Simulation summary

crystal, space group, system, theory, volume per atom [A^3/atom]
Pb3ZrTi2O9, Pm, -, PBEsol, 13.2
Mg6CdZnSe8, Cmmm, +0.5% biaxial strain in the (100) plane, LDA, 19.8
MgIn2GeO6, P-6m2, under an applied pressure of 2 GPa, PET-OMAD-S+D3(BJ) (machine-learned potential), 11.5
ordered YSc0.5In0.5N2, R3m, (0001) in-plane biaxial strain of -4.5%, PBEsol, 12.2